Calculated properties

transition-state theory on r²SCAN+rVV10 run on Ge(100)-(2×1), with one Cl on each dimer atom, etch step (*Ge)2(*GeCl)GeCl + NH3(g) → (*Ge)2(*GeCl)Ge(NH2) + HCl(g) (NH3 replacing Cl), 1.28 nm² cell (remark: this method missed its lab check on barriers; the products lie above the transition state; the saddle may be that of another motion) finished: log10 of the reaction rate per free site in s⁻¹ from the gas phase at 1 Torr and 25 °C = -4.8, log10 of the reaction rate per free site in s⁻¹ from the gas phase at 1 Torr and 250 °C = -2.0, log10 of the reaction rate per free site in s⁻¹ from the gas phase at 1 Torr and 600 °C = -0.4, log10 of the rate constant in s⁻¹ for passage from the adsorbed state through the TS at 25 °C = 0.1, log10 of the rate constant in s⁻¹ for passage from the adsorbed state through the TS at 250 °C = 5.2, log10 of the rate constant in s⁻¹ for passage from the adsorbed state through the TS at 600 °C = 8.0
harmonic transition-state theory on r²SCAN+rVV10//rev-vdW-DF2 run on the reaction Ru(CH2CHCHCH2)* → Ru* + CH2CHCHCH2* on Ru(0001) (remark: the same calculation in rev-vdW-DF2 missed its lab check on barriers) finished: log₁₀ of the forward rate constant kf (s⁻¹) at 200 °C = 8.1, log₁₀ of the forward rate constant kf (s⁻¹) at 300 °C = 8.9, log₁₀ of the forward rate constant kf (s⁻¹) at 400 °C = 9.5, log10 of the site-normalized backward rate constant in s⁻¹ at unit coverages, 300 °C = 7.0
HISS run on monoclinic zirconia, Zr-site Si, net spin 1 μB at charge +1 and 0 μB at charge 0, in a metastable form at charge +1 finished: generalised configuration coordinate offset ΔQ between the +1 and 0 charge states = 2.62 amu^½ Å, max. atomic displacement, +1/0 = 0.22 Å
r²SCAN ΔSCF on HSE06 geometries run on cation-terminated In0.5Ga0.5As(001)/Al2O3 heterostructure, Ga atom (bonded to 4 As at 2.47 to 2.48 Å; 9.3 Å into the In0.5Ga0.5As from the interface) in a stack (remark: atoms' shifts narrowly missed their lab check; one small model of the interface; the alloy is an ordered stand-in) finished: Ga 2p CLS vs. mean BE inside In0.5Ga0.5As = 0.00 eV
rev-vdW-DF2//r²SCAN+rVV10 run on bare W(110) surface, reaction MoO2Cl2 → MoOCl2* + O* at a full inhibitor layer of acetylacetone (enol) (bound by Hacac → C5H7O2* + ½ H2; 2.7 per nm²), 1.48 nm² cell (remark: not checked against measurements) finished: reaction energy from the separated reactants to the adsorbed products = -2.46 eV
BEEF-vdW on rev-vdW-DF2 geometries run on pristine Ta(110), ordered monolayer of the carboxylic acid C9H18O2 (R-COOH → RCOO* + ½ H2, R = octyl), 5.21 molecules per nm², 2 per cell (remark: not checked against measurements) finished: φ (uncoated substrate) = 5.01 eV
PBEsol + Landauer transport run on D513 Ni2Al3(11-20) / 3 O atoms per nm² / D513 Ni2Al3(11-20) junction, listed from the bottom up, close-packed rows parallel (remark: the same calculation in r2SCAN missed its lab check on sharp joins of pure metals; an idealized interface) finished: area-normalized resistance = 0.782 fΩ m², average probability of electron reflection = 31.7 %, Landauer conductance per unit cross-sectional area = 0.4048 ×10¹⁵ S/m²
B2GP-PLYP-D3(BJ)//ωB97X-D3(BJ) run on gas-phase ion-pair formation e⁻ + n-C3F7 → C3F6⁺ + F⁻ + e⁻, parent molecule: heptafluoropropyl radical (remark: not checked against measurements) finished: 0 K thermochemical limit for the reaction = 9.54 eV